Calculated properties

hybrid DFT (HSE06) run on Heusler TiPd2Sn (space group Fm-3m), (110) surface, 9.0 Å film finished: D(E) averaged from about 0.2 eV below to about 0.2 eV above EF = 0.563 states/eV per atom
r²SCAN+SOC run on Mo4Ta5 (space group I4/mmm, No. 139), (110) facet, 20.4 Å thick film finished: D(E) averaged from about 0.2 eV below to about 0.2 eV above EF = 0.724 states/eV per atom
hybrid DFT (HSE06) run on Pt5Rh4Zn (space group P4/mmm, No. 123), (101) facet, 8.1 Å thick film finished: D(E) averaged from about 0.2 eV below to about 0.2 eV above EF = 0.826 states/eV per atom
DFT (r2SCAN) run on Hf4C2SiGe (space group P-6m2), (11-20) surface, 8.1 Å film finished: D(E) averaged from about 0.2 eV below to about 0.2 eV above EF = 0.460 states/eV per atom
r²SCAN+D3(BJ) run on MoSe4Ta (space group Pm, No. 6), 2D sheet, thickness 1 layer finished: D(E) averaged from about 0.2 eV below to about 0.2 eV above EF = 0.500 states/eV per atom
MGGAC run on PdTa (space group P4/nmm, No. 129), (110) facet, 11.6 Å thick film finished: D(E) averaged from about 0.2 eV below to about 0.2 eV above EF = 0.691 states/eV per atom
DFT (r2SCAN) run on Al3Ir (space group P63/mmc, No. 194), (0001) facet, 11.6 Å thick film finished: D(E) averaged from about 0.2 eV below to about 0.2 eV above EF = 0.458 states/eV per atom
r²SCAN+SOC run on BiInSn (space group P3m1, No. 156), (11-20) facet, 5.1 Å thick film finished: D(E) averaged from about 0.2 eV below to about 0.2 eV above EF = 0.275 states/eV per atom